Relaxed structures from a DFT study of Pt at the (11-21)[1-100] symmetric tilt grain boundary in hcp Ru

They can include metastable forms and reference structures, such as a clean host or a free molecule. Learned potentials proposed many of the starting structures, and made any amorphous part.

A slab (PtRu159, net moment 0.6 μB), relaxed in r2SCAN with the first 28 atoms held:
160
Lattice="9.3673 0 0 -4.6836 8.9433 0 0 0 37.85" pbc="T T F"
Ru 1.324 0.808 16.659
Ru 6.008 0.808 16.659
Ru -1.018 5.279 16.659
Ru 3.666 5.279 16.659
Ru -0.171 2.824 17.26
Ru 4.512 2.824 17.26
Ru -2.513 7.295 17.26
Ru 2.17 7.295 17.26
Ru 3.639 0.375 17.881
Ru 8.323 0.375 17.881
Ru 1.298 4.847 17.881
Ru 5.981 4.847 17.881
Ru 2.342 2.521 18.608
Ru 7.025 2.521 18.608
Ru 0 6.993 18.608
Ru 4.683 6.993 18.608
Ru 1.017 0.392 19.326
Ru 5.701 0.392 19.326
Ru -1.324 4.863 19.326
Ru 3.359 4.863 19.326
Ru 0.151 2.844 19.934
Ru 4.834 2.844 19.934
Ru -2.191 7.316 19.934
Ru 2.492 7.316 19.934
Ru 3.34 0.829 20.549
Ru 8.024 0.829 20.549
Ru 0.998 5.301 20.549
Ru 5.682 5.301 20.549
Ru 1.371 4.048 6.491
Ru 6.055 4.048 6.491
Ru -0.97 8.52 6.491
Ru 3.713 8.52 6.491
Ru 2.156 1.632 7.056
Ru 6.84 1.631 7.056
Ru -0.186 6.103 7.056
Ru 4.498 6.103 7.056
Ru -0.954 3.68 7.614
Ru 3.73 3.68 7.614
Ru -3.295 8.151 7.614
Ru 1.388 8.152 7.614
Ru -0.177 1.22 8.222
Ru 4.507 1.22 8.222
Ru -2.519 5.691 8.222
Ru 2.165 5.691 8.222
Ru 1.351 3.26 8.921
Ru 6.035 3.26 8.921
Ru -0.991 7.731 8.921
Ru 3.693 7.732 8.921
Ru 2.139 0.818 9.546
Ru 6.823 0.818 9.547
Ru -0.202 5.289 9.546
Ru 4.481 5.289 9.546
Ru -0.976 2.84 10.199
Ru 3.707 2.84 10.199
Ru -3.318 7.311 10.199
Ru 1.366 7.311 10.199
Ru -0.197 0.406 10.84
Ru 4.487 0.406 10.84
Ru -2.538 4.878 10.841
Ru 2.145 4.878 10.84
Ru 1.364 2.434 11.499
Ru 6.047 2.434 11.499
Ru -0.978 6.906 11.499
Ru 3.706 6.906 11.499
Ru -0.194 4.467 12.13
Ru 4.49 4.467 12.13
Ru -2.536 8.939 12.13
Ru 2.148 8.939 12.13
Ru -0.981 2.031 12.766
Ru 3.703 2.031 12.766
Ru -3.322 6.502 12.766
Ru 1.361 6.502 12.766
Ru 2.146 4.062 13.412
Ru 6.83 4.062 13.412
Ru -0.196 8.534 13.412
Ru 4.488 8.534 13.412
Ru 1.364 1.619 14.065
Ru 6.048 1.619 14.065
Ru -0.978 6.091 14.065
Ru 3.706 6.091 14.065
Ru -0.199 3.651 14.715
Ru 4.485 3.65 14.716
Ru -2.541 8.122 14.716
Ru 2.143 8.122 14.716
Ru 3.701 1.198 15.354
Ru 8.385 1.198 15.354
Ru 1.359 5.67 15.354
Ru 6.043 5.67 15.354
Ru 2.178 3.226 15.995
Ru 6.861 3.226 15.995
Ru -0.164 7.698 15.995
Ru 4.519 7.698 15.995
Ru 2.49 3.248 21.213
Ru 7.174 3.248 21.213
Ru 0.148 7.719 21.212
Ru 4.832 7.719 21.213
Ru -1.38 5.693 21.85
Ru 3.303 5.693 21.85
Ru 0.962 1.222 21.851
Ru 5.645 1.221 21.851
Ru 0.177 3.672 22.487
Ru 4.861 3.672 22.487
Ru -2.164 8.144 22.488
Ru 2.519 8.144 22.488
Ru 3.299 1.64 23.141
Ru 7.983 1.638 23.142
Ru 0.957 6.113 23.141
Ru 5.641 6.112 23.142
Ru 2.517 4.081 23.788
Ru 7.201 4.08 23.788
Ru 0.175 8.553 23.792
Ru 4.858 8.552 23.785
Ru 0.956 2.05 24.437
Ru 5.642 2.052 24.436
Ru -1.385 6.524 24.435
Ru 3.3 6.526 24.435
Ru 2.517 0.021 25.076
Ru 7.199 0.021 25.076
Ru 0.173 4.492 25.076
Ru 4.857 4.491 25.074
Ru 3.301 2.454 25.714
Ru 7.983 2.456 25.718
Ru 0.958 6.928 25.718
Ru 5.641 6.933 25.714
Ru 0.178 0.431 26.376
Ru 4.859 0.424 26.352
Ru -2.166 4.894 26.352
Ru 2.518 4.894 26.35
Ru 0.955 2.874 27.012
Ru 5.638 2.869 27.01
Ru -1.385 7.338 27.007
Ru 3.298 7.34 27.009
Ru 2.518 0.834 27.647
Ru 4.861 5.302 27.646
Ru 7.204 0.831 27.652
Ru 0.18 5.296 27.652
Ru -1.385 3.277 28.3
Ru 3.297 3.282 28.299
Ru -3.732 7.746 28.31
Ru 0.953 7.755 28.307
Ru 0.161 1.238 28.918
Ru 4.838 1.256 28.949
Ru -2.181 5.719 28.926
Ru 2.502 5.723 28.927
Ru 0.981 3.707 29.604
Ru 5.655 3.691 29.622
Ru -1.366 8.146 29.614
Ru 3.317 8.154 29.619
Ru 2.558 1.665 30.215
Ru 7.176 1.663 30.212
Ru 0.186 6.136 30.235
Ru 4.878 6.13 30.224
Ru -1.396 4.104 30.8
Ru 3.302 4.097 30.789
Ru -3.696 8.535 30.803
Ru 0.958 8.546 30.801
Ru -2.155 6.51 31.35
Pt 0.178 2.035 31.427
Ru 4.865 2.048 31.367
Ru 2.528 6.515 31.364

A slab (PtRu160, net moment 0.5 μB), relaxed in r2SCAN with the first 28 atoms held:
161
Lattice="9.3673 0 0 -4.6836 8.9433 0 0 0 37.85" pbc="T T F"
Ru 1.324 0.808 16.659
Ru 6.008 0.808 16.659
Ru -1.018 5.279 16.659
Ru 3.666 5.279 16.659
Ru -0.171 2.824 17.26
Ru 4.512 2.824 17.26
Ru -2.513 7.295 17.26
Ru 2.17 7.295 17.26
Ru 3.639 0.375 17.881
Ru 8.323 0.375 17.881
Ru 1.298 4.847 17.881
Ru 5.981 4.847 17.881
Ru 2.342 2.521 18.608
Ru 7.025 2.521 18.608
Ru 0 6.993 18.608
Ru 4.683 6.993 18.608
Ru 1.017 0.392 19.326
Ru 5.701 0.392 19.326
Ru -1.324 4.863 19.326
Ru 3.359 4.863 19.326
Ru 0.151 2.844 19.934
Ru 4.834 2.844 19.934
Ru -2.191 7.316 19.934
Ru 2.492 7.316 19.934
Ru 3.34 0.829 20.549
Ru 8.024 0.829 20.549
Ru 0.998 5.301 20.549
Ru 5.682 5.301 20.549
Ru 1.372 4.049 6.491
Ru 6.055 4.048 6.491
Ru -0.971 8.52 6.491
Ru 3.714 8.521 6.49
Ru 2.156 1.632 7.056
Ru 6.84 1.631 7.056
Ru -0.186 6.103 7.056
Ru 4.498 6.104 7.056
Ru -0.954 3.68 7.614
Ru 3.73 3.68 7.614
Ru -3.296 8.151 7.614
Ru 1.388 8.152 7.614
Ru -0.177 1.22 8.222
Ru 4.507 1.22 8.222
Ru -2.519 5.691 8.222
Ru 2.165 5.691 8.222
Ru 1.351 3.26 8.921
Ru 6.035 3.26 8.921
Ru -0.991 7.732 8.921
Ru 3.693 7.732 8.921
Ru 2.139 0.818 9.546
Ru 6.823 0.818 9.547
Ru -0.202 5.289 9.546
Ru 4.481 5.289 9.546
Ru -0.976 2.84 10.199
Ru 3.707 2.84 10.199
Ru -3.318 7.312 10.199
Ru 1.366 7.312 10.199
Ru -0.197 0.406 10.841
Ru 4.487 0.406 10.841
Ru -2.538 4.878 10.841
Ru 2.145 4.878 10.841
Ru 1.364 2.434 11.499
Ru 6.047 2.434 11.499
Ru -0.978 6.906 11.499
Ru 3.706 6.906 11.499
Ru -0.194 4.467 12.13
Ru 4.49 4.467 12.13
Ru -2.536 8.939 12.13
Ru 2.148 8.939 12.13
Ru -0.981 2.031 12.766
Ru 3.703 2.031 12.766
Ru -3.322 6.503 12.766
Ru 1.361 6.503 12.766
Ru 2.146 4.063 13.412
Ru 6.83 4.063 13.412
Ru -0.196 8.534 13.412
Ru 4.488 8.534 13.412
Ru 1.364 1.62 14.065
Ru 6.048 1.62 14.065
Ru -0.978 6.091 14.065
Ru 3.706 6.091 14.065
Ru -0.199 3.651 14.716
Ru 4.484 3.651 14.715
Ru -2.541 8.122 14.716
Ru 2.143 8.122 14.716
Ru 3.701 1.198 15.354
Ru 8.385 1.198 15.354
Ru 1.359 5.67 15.354
Ru 6.043 5.67 15.354
Ru 2.178 3.226 15.995
Ru 6.861 3.227 15.995
Ru -0.165 7.698 15.995
Ru 4.519 7.698 15.995
Ru 2.49 3.248 21.212
Ru 7.174 3.248 21.212
Ru 0.148 7.72 21.213
Ru 4.832 7.72 21.213
Ru 0.962 1.221 21.85
Ru 5.646 1.221 21.851
Ru -1.381 5.694 21.852
Ru 3.303 5.693 21.85
Ru 0.177 3.672 22.488
Ru 4.861 3.672 22.487
Ru -2.165 8.145 22.487
Ru 2.52 8.144 22.488
Ru 3.299 1.641 23.142
Ru 7.983 1.641 23.143
Ru 0.958 6.112 23.142
Ru 5.641 6.112 23.141
Ru 2.518 4.081 23.79
Ru 7.2 4.08 23.79
Ru 0.175 8.553 23.789
Ru 4.859 8.553 23.791
Ru 0.957 2.053 24.437
Ru 5.641 2.052 24.436
Ru -1.382 6.521 24.427
Ru 3.299 6.526 24.435
Ru 2.515 0.019 25.075
Ru 7.199 0.019 25.078
Ru 0.173 4.492 25.075
Ru 4.858 4.493 25.076
Ru 3.301 2.456 25.716
Ru 7.983 2.454 25.717
Ru 0.954 6.929 25.717
Ru 5.643 6.929 25.713
Ru 0.175 0.424 26.354
Ru 4.862 0.427 26.358
Ru -2.164 4.896 26.352
Ru 2.518 4.894 26.352
Ru 0.954 2.867 27.012
Ru 5.639 2.873 27.014
Ru -1.386 7.345 27.013
Ru 3.296 7.338 27.012
Ru 4.861 5.312 27.644
Ru 2.521 0.838 27.651
Ru 7.201 0.829 27.655
Ru 0.178 5.299 27.66
Ru -1.385 3.276 28.305
Ru 3.292 3.275 28.3
Ru -3.728 7.745 28.294
Ru 0.952 7.753 28.304
Ru 0.172 1.24 28.944
Ru 4.851 1.259 28.938
Ru -2.178 5.71 28.918
Ru 2.499 5.725 28.924
Ru 0.968 3.676 29.635
Ru 5.67 3.698 29.607
Ru -1.375 8.132 29.589
Ru 3.319 8.151 29.619
Ru 2.515 1.692 30.227
Ru 7.218 1.667 30.247
Ru 0.196 6.13 30.228
Ru 4.883 6.137 30.239
Ru -1.389 4.104 30.8
Ru 3.323 4.11 30.785
Ru -3.726 8.541 30.808
Ru 0.958 8.569 30.817
Ru 0.162 2.022 31.377
Ru 4.899 2.049 31.403
Ru -2.169 6.507 31.375
Ru 2.526 6.512 31.355
Pt 3.28 0.018 32.091
